DFT results

Rb4Fe4O7Cl2 (space group P-3); DFT-PBE; net magnetization: 0.00 Bohr magnetons per atom
BiTlF4 (space group P3_121, No. 152); DFT-PBE; net magnetization: 0.00 Bohr magnetons per atom
Co2B2O5 (space group C2, No. 5); r2SCAN+U; formation energy from the elements: -1.95 eV per atom
K4As2O7I2 (space group C2, No. 5); DFT (r2SCAN); volume per atom: 23.8 A^3/atom